Simulation summary

Mn3Co5 (space group Pmm2) | DFT (PBEsol) | magnetization M 0.2 μB/atom
wolframite NiWO4 | hybrid DFT (HSE06) (remark: not the ground state) | magnetization M 0.3 μB/atom
MnTiSb2 (space group P-3m1), at the lattice parameters of MnHfSb2 | DFT (r2SCAN) | magnetization M 1.2 μB/atom
Cu2MnGeS4 (space group I-42m) | PBEsol+SOC | magnetization M 0.6 μB/atom